We ran PET-OMAD-S (machine-learned potential) on Zr3TaN (space group Pm-3m) and found that its polycrystalline longitudinal elastic wave velocity v_l is 5.110 km s⁻¹, its polycrystalline transverse sound velocity is 2.650 km s⁻¹ and its Debye temperature Θ_D from the average sound velocity is 339.5 K.